Simulation summary

| compound | space group | functional | remark | result |
|---|---|---|---|---|
| Sc4Ge2N | No. 139 | r²SCAN | - | magnetic moment per atom 0.10 Bohr magnetons per atom |
| Ba2HoUO6 | No. 87 | r2SCAN+U | 4f levels left out | energy above the convex hull 0.0 meV per atom; mass density 7.84 g cm⁻³; M_tot (excl. 4f) 0.00 μB per formula unit |